According to r2SCAN, Au on Ga's site at the As core of the perfect 60° dislocation in GaAs (space group F-43m) (Burgers vector 1/2⟨110⟩, line along ⟨110⟩, glide plane (111), core structure: glide set, with a 5/7 ring and a single period, one defect per 16.0 Å of line) (remark: this method missed its lab check in Si) has a binding energy to the dislocation (positive if they attract, Fermi level 0.16 eV above the valence band) of 1.47 eV and a binding energy to the dislocation (positive if they attract, Fermi level 0.72 eV above the valence band) of 0.79 eV. At the ωB97M-V//ωB97X-D3(BJ) level, the abstraction reaction RhH(CO)$_{4}$ + Br → Rh(CO)$_{4}$ + HBr in the gas phase (remark: this method missed its lab check on activation energies) shows an activation enthalpy at 298 K (from separated reactants, doublet path) of -28.2 kJ/mol. At the r2SCAN level, Al substituting for Cu at the coincidence interface of Al-terminated θ-CuAl2(001) with N-terminated WC-type TaN(0001) (energetically preferred site, antisite coverage of one per 1.08 nm², surface unit cells matched 3:15, relative rotation 15°, 0.1% and -3.7% strain on TaN) (remark: an idealized interface, with no sites tried inside the TaN) shows a shortest Al-Cu distance from the antisite atom of 2.42 Å, a shortest Al-Al distance from the antisite atom of 2.59 Å and a Voronoi volume of the Al antisite atom of 14.9 Å³. According to r2SCAN, an O atom (bonded to 1 In and 3 Zn; 2.57 Å from the defect) at an O vacancy (charge +2; the missing O was bonded to 4 Zn; nearest metals Zn at 1.7 Å, Zn at 2.4 Å, Zn at 2.7 Å, Zn at 2.9 Å and In at 3.1 Å) in amorphous In-Zn oxide (In:Zn = 1:5) (remark: not checked against measurements; a learned potential made the glass; includes a lasting rearrangement of the glass; without the cell's charged background, about 0.2 eV higher per unit of positive charge; with the core hole its sign may differ) has an initial-state O 1s binding-energy shift (relative to its element's mean in the defect-free film) of 0.20 eV and an initial-state O 1s binding-energy shift (relative to the same atom without the defect) of 0.28 eV. At the r2SCAN on HSE06 geometries level, the $\mathrm{As_{C}}$–$\mathrm{C_{i}}$ center in carbon (C) (space group No. 227) (charge 0, spin 1/2, about Cs symmetry, nucleus: C with 4 C at 1.38 to 1.55 Å, 1.38 Å from the atom with the most spin) (remark: its atoms moved far from the named sites; in a test radical the isotropic part was over 25% off the all-electron value) shows an isotropic ¹³C hyperfine coupling a of -24.5 MHz and an axial ¹³C hyperfine coupling b (A∥ = a + 2b) of -1.68 MHz. According to r2SCAN on HSE06 geometries, the $\mathrm{S_{N}}$–$\mathrm{Si_{Al}}$ center in wurtzite aluminum nitride (space group No. 186) (charge +1, spin 1/2, about Cs symmetry, nucleus: Si with 3 N at 1.77 to 1.78 Å and 1 S at 2.30 Å, part of the defect and with the most spin) (remark: the isotropic part lacks core polarization) has an isotropic ²⁹Si hyperfine coupling a of -309 MHz and an axial ²⁹Si hyperfine coupling b (A∥ = a + 2b) of -44.3 MHz. According to transition-state theory on rev-vdW-DF2//r2SCAN+rVV10, the reaction Te(C2H5)2(g) → TeC2H5* + C2H5* (dissociative adsorption; TeC2H5 goes to the In atom and C2H5 to the As atom) at two bonded surface atoms (bare In and bare As) on clean (110)-oriented InAs surface (cell cross-section 1.57 nm² parallel to the surface) (remark: r2SCAN+rVV10 missed its lab check on barriers) has a log10 of the rate constant of crossing the barrier in s⁻¹ (from the adsorbed state, 400 °C) of 1.3, a log10 of the rate constant of crossing the barrier in s⁻¹ (from the adsorbed state, 550 °C) of 3.6 and a log10 of the rate constant of crossing the barrier in s⁻¹ (from the adsorbed state, 700 °C) of 5.2. According to rev-vdW-DF2, the reaction SiHCl3* → SiCl3* + H* on Si-terminated Mo3Si(110) precovered with 3.0 CO per nm² (1.35 nm² cell) (remark: this method missed its lab check on clean surfaces' barriers; any barrier to entering the layer is left out) has an energy of the transition state relative to the gas-phase reactant of -0.47 eV. According to HSE06 ΔSCF on r2SCAN geometries, the $\mathrm{C_{O}}$–$\mathrm{Ta_{Hf}}$ center in baddeleyite-type hafnium oxide (charge -1, on the O site with 4 Hf at 2.14 to 2.25 Å, atom: Ta with 1 C at 1.96 Å and 6 O at 2.02 to 2.28 Å, part of the defect) (remark: such values missed their lab check, which had only other elements; the frozen core may make Ta's shifts 10 to 20% too large) has a core-level Ta 4f binding-energy shift (relative to Ta on Hf's site at charge +1) of -2.25 eV. According to G0W0@ωB97X-D3(BJ)//ωB97X-D3(BJ), gaseous BMe2(OSiH3) (name: dimethyl(siloxy)borane) has a binding energy of occupied level 7 (counted from the highest, with levels of like energy grouped) of 14.9 eV, a binding energy of occupied level 8 (counted from the highest, with levels of like energy grouped) of 14.9 eV, a binding energy of occupied level 9 (counted from the highest, with levels of like energy grouped) of 14.9 eV, a binding energy of occupied level 10 (counted from the highest, with levels of like energy grouped) of 16.4 eV and a binding energy of occupied level 11 (counted from the highest, with levels of like energy grouped) of 19.2 eV. At the r2SCAN level, an O atom (bonded to 2 Ga and 1 Zn; 3.80 Å from the defect) at an O vacancy holding two H (charge +2; as one H on metal and a hydroxyl; the missing O was bonded to 2 Ga and 1 Zn; nearest metals Ga at 1.9 Å, Ga at 1.9 Å, Ga at 3.5 Å, Zn at 3.8 Å and Ga at 3.8 Å) in non-crystalline Ga-Zn oxide of metal composition Ga:Zn = 1:1 (remark: not checked against measurements; a learned potential made the glass; includes a lasting rearrangement of the glass; without the cell's charged background, about 0.2 eV higher per unit of positive charge; with the core hole its sign may differ) shows an initial-state O 1s binding-energy shift (relative to its element's mean in the defect-free film) of -0.02 eV and an initial-state O 1s binding-energy shift (relative to the same atom without the defect) of 0.02 eV. At the r2SCAN level, an O atom (bonded to 2 Ga; 2.88 Å from the defect) at an O vacancy holding one H (charge +1; as H on metal; the missing O was bonded to 2 In, 1 Ga and 1 Zn; nearest metals Ga at 2.1 Å, In at 2.2 Å, Zn at 2.3 Å, In at 2.9 Å and Ga at 3.5 Å) in a-InGaZnO (In:Ga:Zn = 2:3:1) (remark: such values missed their lab check; a learned potential made the glass) shows a quadrupole coupling C_Q of ¹⁷O of -4.88 MHz and a field-gradient asymmetry η of 0.69. At the r2SCAN ΔSCF on r2SCAN+rVV10 geometries level, a C atom (in C3H7Cl2Si; bonded to 3 H and C) of reacted Si(nPr)Cl3 (split into C3H7Cl2Si (on Cu and O) and Cl (on Cu)) on clean (111) surface of Cu$_{2}$O (θ = 0.81 nm⁻²) (remark: not checked against measurements; another termination may be more stable; the surface is metastable, as it has a lower form; includes a rearrangement of the slab; other products may be lower) shows a core-level C 1s binding-energy shift (relative to C bonded to 3 H and C in gaseous Si(nPr)Cl3) of -1.07 eV, an initial-state part of the C 1s shift (relative to C bonded to 3 H and C in gaseous Si(nPr)Cl3) of 0.82 eV and a final-state (screening) part of the C 1s shift (relative to C bonded to 3 H and C in gaseous Si(nPr)Cl3) of -1.89 eV. At the r2SCAN+rVV10 level, PH3 adsorbed on bare monoclinic ZrO2(001) (coverage 0.93 per nm², intact) (remark: not checked against measurements; the surface is metastable, as it has a lower form) shows an adsorption energy (negative if bound) of -0.88 eV. According to r2SCAN+rVV10, the band of the umbrella of CH3 bonded to three Mo (mixed with the antisymmetric deformation of CH3 bonded to three Mo; one mode per cell) at the reacting site before the step Me* + H* → CH4 (earlier: CH4 dissociates at a bond to H) on pristine Mo(110) slab (cell covering 1.1 square nanometres) (remark: not checked against measurements) has an infrared intensity (per cell, field normal to the surface) of 20 km/mol. At the one-shot HSE06 on r2SCAN+rVV10 orbitals and geometries level, a free-standing (001) film of 6 cation layers cut from polar orthorhombic (Pca21) ZrO2 (polar axis c, 1×2 cell, with 2 × (OH⁻ added on the positive face and H⁺ added on the negative face), doped with 1 Nb for Zr and 1 N for O per 53 Å² cell, dopants in the middle layers) (remark: not checked against measurements) shows a solution energy (taking up monoclinic NbON and giving off monoclinic ZrO2) of 0.526 eV per Nb. According to LAK ΔSCF on r2SCAN geometries, an In atom (neighbours O at 1.99, 2.06, 2.18, 2.29 and 2.61 Å; nearest metal In at 3.16 Å; 2.46 Å from the defect) at an O vacancy (charge +2; the missing O was bonded to 3 In; nearest metals In at 2.2 Å, In at 2.5 Å, In at 3.1 Å, Ga at 3.5 Å and In at 3.5 Å) in a-InGaZnO (In:Ga:Zn = 3:1:1) (remark: not checked against measurements; a learned potential made the glass; without the cell's charged background, about 0.2 eV higher per unit of positive charge) has a core-level In 3d binding-energy shift (relative to its element's mean in the defect-free film) of 0.80 eV. At the r2SCAN level, an O vacancy with added F near the interface of amorphous SiO2 on amorphous InGaZnO4 (3.1 Å into the amorphous InGaZnO4 from interface 2) (remark: one site in one model; a lower structure may be missing; not checked against measurements) shows a binding energy (positive if bound) relative to interstitial F 5.1 Å into the amorphous InGaZnO4 (Fermi level at the VBM of amorphous InGaZnO4) of 2.32 eV. At the HSE06 (relaxed in HSE06) level, N on O's site in amorphous Ga-Zn oxide (Ga:Zn = 1:2) (mean over sites) (remark: a learned potential made the glass; not checked against measurements, and a related check on crystals missed) shows a reaction energy of filling the O vacancy (negative if favourable) (from ½N2, charge 0 when empty and -1 when filled, Fermi level at the conduction band minimum) of -0.07 eV and a reaction energy of filling the O vacancy (negative if favourable) (from ½N2, charge +2 when empty and -1 when filled, Fermi level at the conduction band minimum) of -1.07 eV. According to r2SCAN+rVV10, the ligand transfer O* + TiF4 → O-TiF3* + F*, which hands F to a top Al atom (originally bonded to 3 O) on clean α-Al$_{2}$O$_{3}$(0001) (simulation cell with a 1.37 nm² cross-section parallel to the surface) has a length of the new F-Al bond in the product of 1.65 Å and a length of the new Ti-O bond in the product of 2.00 Å. At the DD-r2SCAN level, the $\mathrm{Hf_{Si}}$–$\mathrm{Hf_{Si}}$ center in alpha-quartz silica (space group No. 154) (lowest-energy configuration for each charge state) (remark: the pair may not be bound; not checked against measurements) shows a relaxation volume (charge 0) of 41.7 Å³, a slope of the formation energy with tensile biaxial strain in the (001) plane (charge 0) of -184 meV/%, a slope of the formation energy with tensile strain under uniaxial stress along [100] (charge 0, minimum over orientations) of -120 meV/% and a slope of the formation energy with tensile strain under uniaxial stress along [100] (charge 0, maximum over orientations) of -46 meV/%. According to ωB97M-V/SMD//B3LYP-D4, OH⁻-mediated Si–Si scission of SiH$_{3}$-SiH$_{3}$ (a cluster representing silicon) in aqueous medium (associative attack at 1 molar etchant, with 2 more water molecules included explicitly) (remark: this method missed its lab check; the change with temperature is unreliable) has a Gibbs energy barrier at 80 °C (largest rise from the reactants or any minimum reached first) of 46.1 kJ/mol and a log10 of the Eyring rate per bond in s⁻¹ (80 °C, 1 mol/L of etchant) of 6.1. At the HSE06 on r2SCAN geometries level, a Zn atom (neighbours O at 1.97, 1.99 and 2.02 Å; H at 1.66 Å; nearest metal Zn at 3.02 Å; 1.66 Å from the defect) at an O vacancy holding one H (charge -1; as H on metal; the missing O was bonded to 2 In and 2 Zn; nearest metals In at 1.7 Å, Zn at 1.9 Å, In at 2.1 Å, Zn at 2.4 Å and Ga at 3.4 Å) in InGaZnO$_{4}$ quenched into the amorphous state at 3 K ps⁻¹ (remark: such values missed their lab check; a learned potential made the glass; it may ionize in a larger cell; metals trap two of the electrons, and in HSE06 such forms are almost never as stable as charge +1) shows a quadrupole coupling C_Q of ⁶⁷Zn of 14.6 MHz and a field-gradient asymmetry η of 0.25. According to PBEsol, the band of the antisymmetric C-H stretch of CH3 bonded to O (4 modes per cell) at the reacting site after the step Si-H* + SiPh(OMe)3 → Si-SiPh(OMe)2* + MeOH on H-passivated Si(100)-2×1 surface made up of H–Si–Si–H dimers (cell covering 1.2 square nanometres) (remark: not checked against measurements; the product may have lower forms) has an infrared intensity (per cell, field normal to the surface) of 4.8 km/mol.